Simulation summary

formula  case  functional  remark  O 1s binding energy shift without final-state effects, relative to the O average in the defect-free film [eV]  ΔEB(O 1s, initial state) with respect to the same site in the defect-free cell [eV]
amorphous InGaZnO₄ (a-InGaZnO₄)  O atom (bonded to 3 In and 1 Zn; 2.86 Å from the defect) at an O vacancy holding one H (charge +1; as H on metal; the missing O was bonded to 1 In, 1 Ga and 2 Zn; nearest metals Ga at 1.9 Å, In at 2.3 Å, Zn at 2.6 Å, Zn at 3.1 Å and In at 3.6 Å)  r²SCAN  not checked against measurements; a learned potential made the glass; includes a lasting rearrangement of the glass; without the cell's charged background, about 0.2 eV higher per unit of positive charge; with the core hole its sign may differ  -0.48  -0.08